1. ScCuSTe [Pmm2]: GGA-PBEsol (remark: without LO-TO splitting) maximum zone-center phonon frequency (no LO-TO splitting) 400 cm^-1